We ran r2SCAN on Ti4InSbN2 (space group P-6m2) and found that its atomic volume is 14.5 Å^3/atom.
We ran r2SCAN on Mg2Ag5Zn (space group Pbam) and found that its atomic volume is 17.1 Å^3/atom.